Simulation summary

formula  space group  case  method  remark  result
diamond cubic elemental silicon  -  interstitial chlorine next to sulfur at a substitutional site, in the q = +1 charge state  DFT (r2SCAN)  such values missed their lab check; one k-point can split like atoms by about 0.3 eV; the frozen core may make Si's shifts 10 to 20% too large  initial-state chemical shift of the Si 2p binding energy with respect to the defect-free host, averaged over 2 atoms located 2.4 Å from the center of the defect 1.10 eV; Si 2p binding energy shift relative to defect-free bulk in the initial-state approximation (single atom 2.5 Å from the defect centre) 1.06 eV; Si 2p binding energy shift relative to defect-free bulk in the initial-state approximation (single atom 3.3 Å from the defect centre) 0.56 eV; Si 2p binding energy shift relative to defect-free bulk in the initial-state approximation (single atom 3.7 Å from the defect centre) 0.46 eV; initial-state chemical shift of the Si 2p binding energy with respect to the defect-free host, averaged over 2 atoms located 3.8 Å from the center of the defect 0.46 eV; initial-state ΔEB(Si 2p) w.r.t. perfect crystal (avg. of 2 atoms at r = 3.9 Å from defect center, lower-valued of 2 site types at this r) 0.20 eV
bare monoclinic HfO2(-111)  -  recoil ejection of O from the surface, kick along the outward normal to the O atom, which has 3 O-Hf bonds to the surface and lies 0.46 Å below the highest atom, 1.31 nm² cell at 0 K  r²SCAN molecular dynamics  not checked against measurements  estimated outward translational energy of the desorbed O atom after a recoil of 10.77 eV 0.43 eV; estimated outward translational energy of the desorbed O atom after a recoil of 13.89 eV 3.69 eV
metallic rhodium  #225  freestanding (100) thin film (t = 1.33 nm), 7-layer slab at 300 K, current in the [011] direction  DFT (r2SCAN)  not checked against measurements  ballistic-limit G/W (chemical potential shift Δμ = -0.2 eV) 32.5 G₀/nm; ballistic-limit G/W (chemical potential shift Δμ = -0.1 eV) 31.3 G₀/nm; ballistic-limit G/W (chemical potential shift Δμ = +0.1 eV) 30.6 G₀/nm; ballistic-limit G/W (chemical potential shift Δμ = +0.2 eV) 31.3 G₀/nm
Σ55 (756)[11-2] symmetric tilt grain boundary in bcc W  -  -  r²SCAN + Landauer transport  this method missed its lab check; may not be converged  area-specific resistance 1.30 fΩ m²; mean electron reflectance 52.3 %; ballistic Landauer conductance per unit area 0.4015 ×10¹⁵ S/m²
the reaction Hacac* → acac* + H* on Ru(0001)  -  Hacac: acetylacetone (enol), acac: acetylacetonate  harmonic transition-state theory on RPBE//rev-vdW-DF2  the reactant is unbound in this method, so this means little  log10 of the forward rate coefficient in s⁻¹ at 200 °C 7.7; log10 of the forward rate coefficient in s⁻¹ at 300 °C 8.7; log10 of the forward rate coefficient in s⁻¹ at 400 °C 9.4
Cl loss from InCl₂(NiPr₂)⁺ to give InCl(NiPr₂)⁺ in the gas phase  -  -  ωB97M-V//ωB97X-D3(BJ)  not checked against measurements  fragmentation energy at 0 K 2.91 eV
oxygen vacancy near the interface between Al₂O₃ and Ga-terminated GaAs(001)  -  2.5 Å into the amorphous Al2O3 from interface 1, the upper cation-terminated (001) face of GaAs against Al2O3, total charge +1, reaction: H in the O vacancy → the vacancy + H on a nearby anion  hybrid DFT (HSE06)  one path at one site in one model; not checked against measurements  forward reaction barrier 1.93 eV; energy of the transition state relative to the final state 0.21 eV; reaction energy 1.72 eV
Li₂PtIn  #216  DFT-r2SCAN optimised crystal structure  HSE06 + Boltzmann transport with a constant relaxation time  the same calculation in r2SCAN missed its lab check on Hall coefficients for a constant mean free path; the mean Hall coefficient's sign depends on the scattering that is assumed  weak-field ordinary Hall coefficient at 295 K 0.783 ×10⁻¹⁰ m³/C
amorphous In₂O₃  -  In atom (bonded to 6 O at 2.09 to 2.31 Å), defect-free quenched configuration #3  DFT (r2SCAN)  such values missed their lab check, which had only other elements; a learned potential made the glass  C_Q (e²qQ/h) of ¹¹⁵In 141 MHz; EFG asymmetry parameter η 0.79
gas-phase dissociative ionization e⁻ + Al(MeCp)Me → AlMe + MeCp⁺ + 2 e⁻  -  -  PBE0-D3(BJ)//ωB97X-D3(BJ)  not checked against measurements; a ground state's spin is unsure  reaction threshold energy from thermochemistry at 0 K 9.97 eV
phosphosilicate glass (P/Si molar ratio 0.125, simulated as Si₃₂P₄O₇₄)  -  one Xe atom, most favorable site in one cell, center to nearest glass atom 3.25 Å before insertion, shortest contact after insertion 3.32 Å for Xe–O  PBE0-D3(BJ) on r²SCAN+rVV10 geometries  not checked against measurements; the glass is a bond-switching model  E(host + dissolved gas) − E(host) − E(free gas) -0.38 eV
bare TiN(100) surface  -  reaction Ru(EtCp)(dmpd) → Ru(dmpd)* + EtCp* (Ru(EtCp)(dmpd) = (2,4-dimethylpentadienyl)(ethylcyclopentadienyl)ruthenium) at a full inhibitor layer of acetic acid (bound by AcOH → C2H3O2* + ½ H2; 5.6 per nm²), in-plane cell area 1.78 nm², pressure of the gas 10 Pa  transition-state theory on r²SCAN+rVV10  not checked against measurements; a surface atom is drawn up, over an unknown barrier; from a constrained structure, not a true saddle; its electronic state is in doubt; the final products' energy is unknown; with estimated vibrations  log10 of the site-normalised net rate (s⁻¹) at 150 °C, parallel reactions not considered -73.9; log10 of the site-normalised net rate (s⁻¹) at 250 °C, parallel reactions not considered -60.0; log10 of the site-normalised net rate (s⁻¹) at 350 °C, parallel reactions not considered -50.5
solid W(C6H5O)6 (C6H5O has SMILES [O-]c1ccccc1)  -  4 formula units per primitive cell of the P21/c molecular crystal  r²SCAN+rVV10//rev-vdW-DF2  the same calculation in rev-vdW-DF2 missed its lab check on differences between like compounds  magnitude of the static lattice energy (vibrations neglected) 217.3 kJ mol⁻¹; sublimation enthalpy at 298 K, estimated as the static lattice energy magnitude minus 2RT 212.4 kJ mol⁻¹
step in which adsorbed CH₃CH₂OH and adsorbed F react to give adsorbed CH₃CH₂O and adsorbed HF on Ir(111)  -  -  harmonic transition-state theory on optB88-vdW//rev-vdW-DF2  the same calculation in rev-vdW-DF2 missed its lab check on barriers  log10 kb (s⁻¹ per site, unit coverages) at 300 °C 12.9
regular Si-Si bond near the nitrogen-incorporated SiO₂/Si(001) interface  -  1.2 Å into the Si from interface 1, total charge 0, reaction: Si-Si + H2S → Si-SH + H-Si  DFT (r2SCAN)  one path at one site in one model; not checked against measurements  EIS relative to neutral site + H₂S(g) -0.05 eV; apparent reaction barrier measured from the isolated neutral site and gaseous H₂S 1.81 eV; final-state energy relative to the isolated neutral site and gas-phase H₂S 0.85 eV
hydroxylated m-ZrO₂(-111) surface (4.5 bridging OH/nm²)  -  HfCl4 adsorbed on a full inhibitor layer of ethanol (bound by EtOH + OH* → C2H5O* + H2O; 4.5 per nm²), cell footprint 1.33 nm²  r²SCAN+rVV10  not checked against measurements  adsorption energy of the intact molecule, negative when bound -0.45 eV
amorphous InGaZnO₄  -  Ga atom (bonded to 4 O; 1.70 Å from the defect) at an O vacancy (charge 0; the missing O was bonded to 2 Ga and 1 Zn; nearest metals Ga at 1.6 Å, Zn at 1.6 Å, Ga at 1.7 Å, Zn at 3.1 Å and In at 3.3 Å)  LAK on r²SCAN geometries  such values missed their lab check; a learned potential made the glass; the sign means little, as η is near 1  C_Q (e²qQ/h) of ⁷¹Ga 17.6 MHz
an adlayer of BH on Mo(321)  -  1.11 nm² cell  r²SCAN+rVV10//rev-vdW-DF2  -  mean energy of formation per adsorbate from BH₃(g) and H₂(g) at 16.2 per nm² -1.91 eV; mean energy of formation per adsorbate from BH₃(g) and H₂(g) at 21.6 per nm² -1.71 eV; mean energy of formation per adsorbate from BH₃(g) and H₂(g) at 22.5 per nm² -1.67 eV; mean energy of formation per adsorbate from BH₃(g) and H₂(g) at 23.4 per nm² -1.64 eV
InAs  F-43m  cleavage on the (110) plane, cut between atomic planes 2.16 Å apart, with In and As outermost on both sides  r²SCAN+rVV10 on r²SCAN geometries  not checked against measurements  Griffith work of fracture after relaxation in a 1×1 in-plane cell (both fracture surfaces together) 1.377 J m-2; unrelaxed work of separation (both surfaces combined) 2.18 J m-2; critical stress σc for rigid cleavage, estimated at the r²SCAN peak-stress opening 13.0 GPa
oxygen vacancy in amorphous In–Ga–Zn–O (In:Ga:Zn = 3:1:1)  -  mean over 4 sites with 4 In around the O site, Fermi level at the conduction band minimum, against ½O2  hybrid DFT (HSE06)  a learned potential made the glass; not checked against measurements  defect formation energy E^f[X^q] for q = +2 2.99 eV
hafnium mononitride  #225  silicon diffusion via vacancies, replacing nitrogen, with a nitrogen-site vacancy as its partner  optB86b-vdW on r²SCAN geometries  not checked against measurements; activation energies built on it missed their lab check  activation energy for migration in three dimensions 3.55 eV; peak energy of the highest impurity–vacancy exchange step, measured from the most strongly bound impurity–vacancy pair 3.55 eV
the gas-phase dissociative ionization e⁻ + SiF3(NHtBu) → SiF3⁺ + NHtBu + 2 e⁻  -  -  r²SCAN-D4//ωB97X-D3(BJ)  not checked against measurements  reaction threshold energy from thermochemistry at 0 K 13.80 eV
Al₇BN₈  #8  aluminum-site antimony, ordered compound, not a random alloy, Wyckoff site 4b, 4 × N at d_avg = 1.90 Å  DFT (r2SCAN)  -  Bader charge on Sb for defect charge state q = +2 2.36 e; Bader charge on Sb for defect charge state q = +1 1.85 e; Bader charge on Sb for defect charge state q = 0 1.44 e; Bader charge on Sb for defect charge state q = -2 0.32 e; Bader charge on Sb for defect charge state q = -3 -0.27 e
the gas-phase ion-pair formation e⁻ + PhEt → Ph⁻ + C2H5⁺ + e⁻  -  parent molecule: ethylbenzene  ωB97M-V//ωB97X-D3(BJ)  not checked against measurements  reaction threshold energy from thermochemistry at 0 K 11.22 eV
wurtzite BeO  -  P63mc symmetry, under stress-free conditions  r²SCAN+rVV10  not checked against measurements; the wurtzite cell's phonons weren't tested  shortest lattice parameter 2.691 Å; middle lattice parameter 2.691 Å; longest lattice parameter 4.370 Å; cell volume divided by the number of formula units 13.70 Å3; maximum displacement d_max from ideal sites 0.03 Å
Mg₃Pd  #185  DFT-r2SCAN optimised crystal structure  LAK + Boltzmann transport with a constant mean free path  the same calculation in r2SCAN missed its lab check  ordinary Hall coefficient R0 at 295 K in a weak field parallel to a (negative for electron-like carriers) 1.24 ×10⁻¹⁰ m³/C; normal Hall coefficient at 295 K in a weak magnetic field parallel to c (negative for n-type conduction) -2.64 ×10⁻¹⁰ m³/C; ordinary Hall coefficient R0 in the weak-field limit at 295 K, averaged over directions (negative for electron-like carriers) -0.050 ×10⁻¹⁰ m³/C
alpha-quartz silicon dioxide  -  silicon-site iron, charge +1, spin 3/2, about C2 symmetry, nucleus: O with 1 Fe at 1.69 Å and 1 Si at 1.69 Å, 1.69 Å from the atom with the most spin, mean of 2 alike  hybrid DFT (HSE06)  -  ¹⁷O principal hyperfine coupling constant (smallest in magnitude) 6.70 MHz; ¹⁷O HFC principal value Aii (second largest in magnitude) -20.9 MHz; principal component of A(¹⁷O) with the largest absolute value -25.5 MHz; core spin-polarisation contribution to A_iso(¹⁷O) 1.18 MHz
CH₃NCH₂_ads → CH₃NCH_ads + H_ads on silicon-terminated CoSi₂(111)  -  -  r²SCAN+rVV10//rev-vdW-DF2  the same calculation in rev-vdW-DF2 missed its lab check  forward barrier Ea,fwd, referenced to the adsorbed reactant 0.76 eV; TS energy vs. gas-phase reactant -1.01 eV
gas-phase reaction Al(Me-amd)Cl2 → AlCl2 + Me-amd  -  Me-amd: N,N'-dimethylacetamidinate  PBE0-D3(BJ)  not checked against measurements  enthalpy change for the reaction at 298 K 498.5 kJ mol⁻¹; ΔS_reaction (T = 298 K, P = 1 bar) 186 J/(mol K)
the reaction star-C4* → CCC* + C* on Si-terminated IrSi(011) (axes b < a < c)  -  star-C4: three bare carbon atoms around a fourth  optB88-vdW//rev-vdW-DF2  the same calculation in rev-vdW-DF2 missed its lab check  forward barrier Ea,fwd, referenced to the adsorbed reactant 1.18 eV
clean (111) facet of Pt  -  reaction MoOF4 → MoOF3* + F*, cell footprint 1.07 nm²  r²SCAN+rVV10  this method missed its lab check on barriers; its electronic state is in doubt  transition-state energy relative to the adsorbed state 0.74 eV; transition-state energy relative to the separated reactants 0.08 eV
monoclinic (P21/c) HfO2 with Al on 6.25% of the cation sites and F on 3.12% of the anion sites  -  stress-free, one quasi-random Hf30Al2O62F2 cell  DFT (PBEsol)  not checked against measurements  mean electronic dielectric constant 4.80